P3221 SiO2(10-10) on Fm-3m Pd(111) by r²SCAN+rVV10 (remark: an idealized interface; this method failed its lab check) => clamped-ion inverse interface capacitance -3.5 m²/F, EOT increase with ions held fixed -1.2 angstrom
MgF$_{2}$ (101) on a Ru (0001) substrate by r²SCAN+rVV10 (remark: an idealized interface; this method failed its lab check) => clamped-ion inverse interface capacitance -0.3 m²/F, EOT increase with ions held fixed -0.1 angstrom
Fm-3m SrF2(111) on monolayer MoS2 by r²SCAN+rVV10 (remark: an idealized interface; this method failed its lab check) => clamped-ion inverse interface capacitance 9.1 m²/F, EOT increase with ions held fixed 3.1 angstrom
tetragonal HfO$_{2}$ (001) on a MoN (10$\bar{1}$0) substrate by r²SCAN+rVV10 (remark: an idealized interface; this method failed its lab check) => clamped-ion inverse interface capacitance -0.4 m²/F, EOT increase with ions held fixed -0.1 angstrom
LaScO$_{3}$ (100) on an Ir (100) substrate by r²SCAN+rVV10 (remark: an idealized interface; this method failed its lab check) => clamped-ion inverse interface capacitance -0.7 m²/F, EOT increase with ions held fixed -0.2 angstrom
monoclinic HfZrO$_{4}$ (001) on a TiC (100) substrate by r²SCAN+rVV10 (remark: an idealized interface; this method failed its lab check) => clamped-ion inverse interface capacitance 1.3 m²/F, EOT increase with ions held fixed 0.5 angstrom
P41212 SiO2(101) on monolayer HfSe2, which rearranged by r²SCAN+rVV10 (remark: an idealized interface; this method failed its lab check) => clamped-ion inverse interface capacitance 2.4 m²/F, EOT increase with ions held fixed 0.8 angstrom
TeO$_{2}$ (101) on a Nb (100) substrate by r²SCAN+rVV10 (remark: an idealized interface; this method failed its lab check) => clamped-ion inverse interface capacitance 0.3 m²/F, EOT increase with ions held fixed 0.1 angstrom